InMgTe₃Y (Cmcm, no. 63) by r2SCAN+rVV10 shifted to the HSE06 gap → static index of refraction (electronic only) 2.97, high-frequency dielectric constant 8.82, n at 589 nm 3.49, zero-frequency electronic birefringence Δn(0) 0.093, birefringence (λ = 589 nm) 0.145, threshold energy for direct absorption of 1 per micrometer 2.34 eV
AgAlMo2O8 (C2/c) by r2SCAN → shortest Mo–O bond length 1.72 angstrom, shortest Al–O bond length 1.88 angstrom, shortest Ag–O bond length 2.35 angstrom
Ag₃K₇O₈ (P1, no. 1) by r2SCAN → average Bader volume of K 20.1 Å3, average Bader volume of Ag 19.8 Å3, average Bader volume of O 16.9 Å3
Au3In2Sn2 (C2/m) by r2SCAN → shear modulus μ 11.1 GPa, modulus of elasticity in tension 31.3 GPa, Poisson's ratio 0.41, density ρ 10.6 g/cc, bulk modulus B 51.7 GPa, universal anisotropy index A^U 6.6
Ca7Pd2Ag2 (Imm2) by r2SCAN → atomic volume 28.6 Å³/atom
NaPdSnO4 (Imma) by r2SCAN → hole effective mass along the a axis 3.4 m₀, effective mass of holes in the b direction 11 m₀, c-axis hole mass mh,c 21 m₀
EuInPt₄ (F4̄3m, no. 216), 151Eu Mössbauer spectrum by r2SCAN → Eu isomer shift δ (vs. EuF₃) -6.6 mm/s, quadrupole coupling eQV_zz at the Eu site 0.00 mm/s
Ba₉Ge₄O (I4/m, no. 87) by r2SCAN → shortest Ba–O bond length 2.72 angstrom, shortest Ba–Ge bond length 3.32 angstrom